rMS-RPBEl run on RuB2 (Pmmn) finished: density of states within about 0.2 eV of the Fermi level = 0.199 states/eV per atom